Simulation summary

According to ωB97X-D3(BJ), gaseous Mo(CO)5(SMe2) (name: pentacarbonyl(dimethyl sulfide)molybdenum) has a ZPVE of 3.276 eV.

At the r2SCAN on HSE06 geometries level, a F–Li defect pair (FO–LiGa) in β-gallium oxide (space group C2/m) (charge 0, spin 1/2, on the Ga site with 4 O at a mean 1.84 Å and the O site with 3 Ga at a mean 1.91 Å, about C1 symmetry, nucleus: Ga with 4 O at 1.82 to 1.89 Å, 1.89 Å from the atom with the most spin) (remark: the isotropic part lacks core polarization; in a test radical the isotropic part was over 25% off the all-electron value) shows a ⁶⁹Ga isotropic hyperfine coupling of -82.2 MHz and a ⁶⁹Ga anisotropic hyperfine parameter b (A∥ = a + 2b) of 1.44 MHz.

At the HSE06 level, Os incorporated on the Ti sublattice (OsTi) in antiferrodistortive strontium titanate (charge +3, spin 1/2, about C1 symmetry, nucleus: Os with 6 O at 1.82 to 1.89 Å, part of the defect and with the most spin) (remark: transition-metal guests' couplings missed their lab check; much of the isotropic part may be the PAW potential's error; the PAW potential made test molecules' isotropic parts too large; some of the distortion may be the host's own; the orbital term is left out, and may be large; the isotropic part lacks core polarization; in a test radical the isotropic part was over 25% off the all-electron value) shows a smallest-magnitude principal value of the ¹⁸⁹Os hyperfine tensor of -245 MHz, a principal value of A(¹⁸⁹Os) of intermediate magnitude of -246 MHz and a largest-magnitude principal value of the ¹⁸⁹Os hyperfine tensor of -472 MHz.

According to r2SCAN, the 13 O atoms (those within 4 Å of the defect) at interstitial H (charge -1; as H on metal; nearest metals Zn at 1.6 Å, Zn at 2.0 Å, Zn at 3.2 Å, Ga at 3.2 Å and Zn at 3.5 Å) in non-crystalline Ga-Zn oxide of metal composition Ga:Zn = 1:1 (remark: not checked against measurements; a learned potential made the glass; usually not the lowest form at this charge; without the cell's charged background, about 0.2 eV higher per unit of positive charge) has an initial-state contribution to the mean oxygen 1s binding-energy shift from the same atoms in the absence of the defect of -0.09 eV.

At the HSE06-D3(BJ)//r2SCAN+rVV10 level, the reaction Cu(PMe3)2* + Br* → Cu vacancy + CuBr(PMe3)2(g) at a top Cu atom (originally bonded to 3 Br) on CuBr(110) (1.78 nm² cell) (remark: not checked against measurements; a state may be metastable; the whole slab distorted, so it may not be the real surface) shows a desorption energy of the volatile etch product of 2.58 eV.

At the r2SCAN on r2SCAN+rVV10 geometries level, an N atom (bonded to H and 2 C, and to Cu of the surface) of intact adsorbed HNEt2 on adsorbate-free Cu (111) facet (adsorption density 1.14 nm⁻²) shows a N Bader charge (ground state) of -1.13 e, a Bader charge of N with the core hole (hole charge included) of -1.19 e and an adsorbate Bader electron gain in the core-hole state (overstates charge transfer) of 0.41.

At the PBEsol level, Ba5Ti4O13 (space group Fmm2) (remark: the same calculation in r2SCAN+rVV10 missed its lab check; functionals disagree over twofold along one direction; the cell is polar, so this may be a frozen ferroelectric's response) shows an εs (at 0 K) of 52.9.

At the LAK on r2SCAN geometries level, tungsten-doped anatase TiO2 (I41/amd), 6.25% Ti-site substitution, 1.8×10²¹ cm⁻³ (without spin-orbit coupling, periodic arrangement of neutral dopant atoms, undoped bulk r2SCAN cell dimensions) (remark: not checked against measurements) shows an average majority-spin W d-level energy in the conduction band above the valence-band edge of 3.20 eV, a bottom of the majority-spin tungsten d band within the conduction band above the valence-band edge of 2.49 eV, a top of the majority-spin W d level in the conduction band above the valence band edge of 3.59 eV, an electron filling of the spin-majority W d-derived level in the conduction band of 60 % and a share on W of the majority-spin W d level in the conduction band of 41 %.

According to ωB97M-V//r2SCAN+rVV10, the reaction OH* + EtOH → OEt* + H2O (surface group's replacement) on OH-covered wurtzite ZnO(0001) with 5.6 bridging OH groups per nm² (1.08 nm² simulation cell) (remark: not checked against measurements; a barrierless path may exist; a higher saddle may lie on the way; a lower path may exist; the polar slab has an unscreened field; the product isn't quite the equation's; the saddle covers only a later part of the step) has an activation energy relative to the initial point of the path of 0.10 eV, a transition state energy with respect to the isolated reactants of -1.10 eV and an overall activation energy, largest rise from any state to a later one, with desorption included of 1.08 eV.

At the HISS level, Al on Si's site next to Sn on Si's site in alpha-quartz SiO2 (space group P3221) (net spin 1 μB at charge 0 and 0 μB at charge -1) (remark: the pair isn't bound at some charges; such barriers missed their lab check, and real ones can be far lower) shows a nonradiative hole capture barrier in the Marcus approximation, charge state -1 before capture of 0.09 eV.

According to r2SCAN, the (100) surface plane of nickel monosilicide (NiSi) (space group Pnma) (MnP-type structure, axes b < a < c, 15.3 Å slab, with a stepped cut in a cell of 6.49 × 6.49 Å at 118°, on one of the slab's two faces, for the Ni atom 0.43 Å below the outermost atom) (remark: may depend on the slab's thickness) has a partial charge from Bader analysis of -0.31 e and a closest Ni-Si contact of 2.246 angstrom.

At the r2SCAN ΔSCF on r2SCAN+rVV10 geometries level, a Hf atom (in C7H11HfN; bonded to N and 5 C, and to 2 O of the surface) of the adsorbed product of the step O-H* + O-Hf(C5H5)(NMe2)2* → (O)2Hf(C5H5)(NMe2)* + HNMe2 (earlier: HfCp(NMe2)3 binds at O-H and loses NMe2 as HNMe2) on hydroxylated hexagonal La2O3(0001) (10.0 OH/nm²) (adsorption density 0.83 nm⁻²) (remark: not checked against measurements; one of several forms of this termination; the surface is metastable, as it has a lower form; the product may have lower forms; less sure for a transition metal in a compound) shows an initial-state part of the Hf 4f7/2 shift (relative to Hf bonded to 3 N and 5 C in gaseous HfCp(NMe2)3) of -0.52 eV.

At the r2SCAN level, a Zn atom (bonded to 5 O; 2.74 Å from the defect) at interstitial H (charge -1; as a hydroxyl; nearest metals Zn at 2.2 Å, In at 2.4 Å, In at 2.6 Å, Zn at 2.7 Å and Zn at 2.8 Å) in a-In–Ga–Zn–O with cation ratio In:Ga:Zn = 2:1:3 (remark: such values missed their lab check; a learned potential made the glass; it may ionize in a larger cell; metals trap two of the electrons, and in HSE06 such forms are almost never as stable as charge +1) shows a nuclear quadrupole coupling constant C_Q of ⁶⁷Zn of 12.6 MHz and an electric-field-gradient (EFG) asymmetry η of 0.70.

According to r2SCAN+rVV10, the reaction Al* + 3 F* + Zn(C2H5)2(g) → Al vacancy + AlF2(C2H5)(g) + ZnF(C2H5)(g) at a top Al atom (originally bonded to 6 F) on α-AlF3(01-12), six-coordinated site (in-plane supercell area: 1.92 nm2) (remark: this method missed its lab check on which materials etch) has a ΔE_overall per atom removed of 6.31 eV.

According to r2SCAN, an O atom (bonded to 3 Ga at 1.86 to 2.24 Å) in amorphous In-Ga oxide (In:Ga = 1:5) (defect-free, quenched sample 8) (remark: such values missed their lab check; a learned potential made the glass) has a ¹⁷O quadrupolar coupling constant C_Q of 5.84 MHz and an electric-field-gradient (EFG) asymmetry η of 0.52.

At the ωB97M-V//r2SCAN+rVV10 level, the ligand transfer F* + ZrCl4 → Cl* + ZrFCl3, which hands Cl to a top Li atom (originally bonded to 5 F) on LiF(100) (1.18 nm² cell) (remark: not checked against measurements) shows a relative energy of the most stable bound configuration found, referenced to the separated reactants of -1.21 eV and an energy change from the most tightly bound state found to the separated products of 1.24 eV.

At the r2SCAN+rVV10 level, the ligand transfer F* + SiBr4 → Br* + SiFBr3, which hands Br to a top Mg atom (originally bonded to 5 F) on MgF2(110) (1.58 nm² cell) (remark: the ligand ends on another atom) shows a ZPVE correction to ΔE_rxn (separated products relative to separated reactants) of 0.01 eV.

At the PBEsol level, Ta5/Pt(111) (most stable configuration found, no reaction with the surface) (remark: the same calculation in r2SCAN+rVV10 missed its lab check; rests on an intact structure that is metastable against reacting with the surface) shows a per-atom dissociation energy of the supported cluster into isolated adatoms of -0.35 eV, a single-atom removal energy, referenced to an isolated adatom on the surface of -0.23 eV, an E_form per atom (vs. bulk metal) of 0.56 eV, an Eb = (E_slab + n E_atom − E_cluster/slab)/n of 8.37 eV and a reaction energy for dissociation into adsorbed fragments of 3 and 2 atoms of 0.46 eV.

At the optB88-vdW//rev-vdW-DF2 level, SiH3 adsorbed on Co/Si-terminated CoSi(100) precovered with 1.9 (Cp) per nm² (1.56 nm² cell) (remark: the same calculation in rev-vdW-DF2 missed its lab check on clean surfaces) shows a formation energy (reference species: SiH4(g), H2(g)) of -1.13 eV.

According to DD-RSH-CAM, a K interstitial (K_i) in rock-salt lead sulfide has a r_min(K–S), charge state q = +1 of 2.87 angstrom.

At the r2SCAN level, a F–Ge defect pair (FO–GeZr) in m-zirconia (lowest formation energy configuration for each q) (remark: not checked against measurements) shows a relaxation volume (charge state -1, electron reservoir at the VBM) of 9.2 Å³, a relaxation volume for q = -1, EF at the CBM of 9.1 Å³, a change in formation energy per unit tensile biaxial strain in the (001) plane for charge state -1 with the Fermi level at the valence band maximum of -85 meV/% and a formation energy strain slope, uniaxial tension ∥ [100], q = -1, EF − E_VBM = 0 of -82 meV/%.

At the r2SCAN level, the recoil ejection of AlF from the surface of initially bare Al(111), then modified (added F: 7.3 per nm²) (kick along the outward normal to the group AlF as a whole with ligands that it shared with its neighbours, which has 7 Al-Al and 1 F-Al bonds to the surface and whose Al lies 4.69 Å below the highest atom, 0.83 nm² cell at 0 K) shows a mean Al-Al bond length between it and the surface before the kick of 2.82 angstrom, a length of the F-Al bond anchoring it to the surface prior to recoil of 1.78 angstrom, a r(Al–F) within the group, before the kick of 1.86 angstrom, a group Bader charge q_Bader before recoil of -0.43 e, a net Bader charge of the kicked aluminum atom prior to recoil of 0.52 e and a mean Bader charge on the bonded Al neighbors before the kick of 0.16 e.

According to optB88-vdW on rev-vdW-DF2 geometries, an ordered monolayer of C6H6O (R-OH → RO* + ½ H2, R = phenyl) on Ni(111) (clean surface) (remark: this kind of calculation missed its lab check; at one density or more, a ring has leant over, and binds through its carbons) has a packing density with the lowest energy per molecule among 3.21, 3.85 and 4.81 of 3.85 molecules/nm².

According to HSE06, an O vacancy with 2 N in place of 2 O beside it near the interface of amorphous Al2O3 on β-Ga2O3(-201) (1.1 Å into the amorphous Al2O3 from interface 1) (remark: one site in one model; one charge is only metastable; the defect moves or rebonds away from this site; includes a wider rearrangement of the stack; this method missed its lab check) has a (0/-1) CTL referenced to the VBM of β-Ga2O3 of 5.83 eV and a (0/-2) CTL referenced to the VBM of β-Ga2O3 of 5.24 eV.

According to rev-vdW-DF2, Ti at the coincidence interface of Ir(111) with two sheets of graphene (one solute atom per 0.83 nm², matched at 13:16 surface cells, rotated by 13.9°, graphene strained by -0.5% and -0.5%) (remark: the same calculation in r2SCAN missed its lab check; an idealized interface, with no sites tried inside the graphene) has a change in Griffith work of interfacial separation per solute atom (Rice-Wang, negative if embrittling), solute on the iridium fracture surface of 0.00 eV.

According to r2SCAN-D4/SMD//B3LYP-D4, the aqueous reaction HF + H7FO12Si8 (SMILES F[Si]12O[SiH]3O[SiH]4O[SiH]5O[SiH](O3)O[SiH](O[SiH](O5)O[SiH](O4)O1)O2) → H8F2O12Si8 (SMILES O[SiH]1O[SiH]2O[SiH]3O[SiH](O1)O[SiH]1O[SiH](O3)O[SiH](O2)O[Si](F)(F)O1) (in pure water, 1 M undissociated molecules, continuum solvation only) (remark: checked against only a few measurements; the continuum hydrates HF too weakly) has a free-energy change ΔG from reactants to products at 25 °C of -5.8 kJ mol⁻¹.

According to HSE06 ΔSCF on r2SCAN+rVV10 geometries, a Cl atom (bonded to Ta; accepting an H bond from O; one of 4 alike) of intact adsorbed TaCl5 on amorphous Al2O3 surface at a coverage of 7.2 OH per nm² (adsorption density 0.90 nm⁻²) (remark: not checked against measurements; one small patch, and a learned potential made the glass; the surface is metastable, as it has a lower form; a bond of the surface opens) has a Cl 2p3/2 binding energy shift with respect to the mean Cl bonded to Ta in the free TaCl5 molecule (5 atoms) of -2.73 eV.

At the optB88-vdW//rev-vdW-DF2 level, the reaction Hf(NH3)CpCl2* → Hf(NH2)CpCl2* + H* on Hf/N-terminated HfN(100) (remark: this method puts whole depositions too far uphill) shows a reaction energy at infinite separation of the adsorbed species of -1.92 eV.

According to r2SCAN-D4//ωB97X-D3(BJ), the gas-phase dissociative electron attachment e⁻ + V(OH)(OEt)3 → V(OH)(OEt)2⁻ + OEt (remark: not checked against measurements; a structure keeps a stray imaginary mode) has a 0 K thermochemical threshold energy of 3.04 eV.

At the ωB97M-V/SMD//B3LYP-D4 level, the aqueous cleavage of the Ge-H bond of GeH2(SiH3)-H (a cluster model of SiGe) by NH2O⁻ (3 further explicit waters, etchant at 1 mol/L, associative path) (remark: this method missed its lab check; in ωB97M-V/SMD it lies below a neighboring minimum, so is no barrier from that side) shows a Gibbs free energy of the first transition state (Ge-O bond formation) relative to the separated reactants at 25 °C of 75.4 kJ mol⁻¹.

According to r2SCAN-D4//ωB97X-D3(BJ), an intermediate in the formation of Ta(OH)3I2 and HI from Ta(OH)2I3 and H2O by vapor-phase protonolysis (spin singlet, having only the reactant's H-O and the product's Ta-O among the reacting bonds) (remark: not checked against measurements) has an enthalpy change from the free reactants at 298 K of -34.2 kJ mol⁻¹.

According to PW6B95-D3(BJ)//ωB97X-D3(BJ), the reactant adduct in the vapor-phase ligand-exchange step ZrH2Cl2 + AlH3 → ZrH3Cl + AlH2Cl (spin-zero state) (remark: not checked against measurements) has an enthalpy change from the free reactants at 298 K of -186.3 kJ mol⁻¹.